{"compound": "atomic F adsorbed on a-HfO2 with 6.7 OH nm⁻²", "system": "coverage 0.84 per nm²", "method": "HSE06-D3//r²SCAN+rVV10", "remark": "not checked against measurements; one small patch, and a learned potential made the glass", "adsorbate binding energy E_b (more negative = stronger binding) [eV]": -2.60, "E_ad referenced to 0.5 F2 [eV]": -1.82}
{"compound": "the gas-phase dissociative electron attachment e⁻ + InF(NH2)2 → In(NH2)2⁻ + F", "method": "B2GP-PLYP-D3(BJ)//ωB97X-D3(BJ)", "remark": "not checked against measurements", "thermodynamic threshold (T = 0 K) [eV]": 3.03}